{"compound": "BeCdHg3S5", "space_group": "P1", "method": "DFT (r2SCAN)", "cell volume per atom [Å^3/atom]": 23}
{"compound": "L12 Rh3Ti", "system": "Cu_Rh, 16.7% Cu-doped", "method": "HSEsol", "N(E) within ~0.4 eV of EF [states/eV per atom]": 0.545}
{"compound": "L12 Al3Ti", "space_group": "Pm-3m", "system": "Fe_Al, 1-in-24 replacement", "method": "DFT (PBEsol)", "remark": "doubtful", "net spin magnetization integrated over the cell [μB]": 0.767}
{"compound": "GaY6As2Se3", "space_group": "C2/m", "system": "neutral C_i, 36-atom simulation cell, with respect to the elemental phases", "method": "hybrid DFT (HSE06)", "remark": "doubtful: it includes the strain energy of another functional's geometry", "formation enthalpy [eV]": 1.2}
{"compound": "hexagonal YGaO3", "space_group": "P63cm", "system": "In substituting for Ga, 1 in 6", "method": "hybrid DFT (HSE06)", "calculated largest energy gap near the Fermi level [eV]": 4.516, "calculated occupied-unoccupied gap [eV]": 4.516}
{"compound": "MnPdNiGa", "space_group": "I-4m2", "system": "(100) surface, 9.5 Å film", "method": "DFT (r2SCAN)", "magnetization M [Bohr magnetons per atom]": 1.2}
{"compound": "SnZr2", "space_group": "P4/nmm", "system": "(1 0 0)-oriented surface, thickness t = 6.1 Å", "method": "r²SCAN+rVV10", "N(E) within ~0.2 eV of EF [states/eV per atom]": 1.254}
{"compound": "Bi2InTe4", "space_group": "R-3m", "method": "rVV10", "remark": "without LO-TO splitting", "highest Γ-point phonon frequency [cm-1]": 127}